DFT results

Calculations on Ga vacancy near the pseudomorphic Al₀.₅Ga₀.₅N/GaN(0001) interface (d = 1.0 Å from interface 1 into GaN, (0001) Ga-face of GaN abutting Al₀.₅Ga₀.₅N, NN: 4 N) with HSE06 hybrid DFT (remark: one site in one model; this method missed its lab check) yield a vertical CTL from q = -1 to q = -2 with respect to the GaN VBM of 2.42 eV, a structural relaxation energy after vertical charging, q = -1 to q = -2 of 0.61 eV, a vertical CTL from q = -2 to q = -1 with respect to the GaN VBM of 1.27 eV, a structural relaxation energy after vertical charging, q = -2 to q = -1 of 0.54 eV and a ΔQ (-1/-2) of 1.8 amu^½ Å.